Simulation summary

At the r2SCAN level, a periodically ordered alloy containing 1 Zn_Si per 16 Si lattice sites in Si [#227] (neutral Si15Zn cell of symmetry F-43m, in shear on (111) along [11-2], other stresses relaxed) (remark: not checked against measurements; earlier instabilities weren't tested) shows a theoretical strength in shear τ<sub>th</sub> (first local maximum of the Cauchy stress) of 8.03 GPa, an engineering shear strain γ at the ideal shear strength of 35 % and a change in ideal shear strength relative to the pure host of -15.1 %.
According to r2SCAN, a periodically ordered alloy containing 1 Sn_Al per 8 Al lattice sites in AlN [#186] (wurtzite structure, neutral Al7SnN8 cell of symmetry P3m1, in shear on (10-10) along [-12-10], other stresses relaxed) (remark: not checked against measurements; run without spin, though a magnetic state lies lower at the highest stress; earlier instabilities weren't tested) has a theoretical strength in shear τ<sub>th</sub> (first local maximum of the Cauchy stress) of 17.9 GPa, an engineering shear strain γ at the ideal shear strength of 24.5 % and a change in ideal shear strength relative to the pure host of -10.2 %.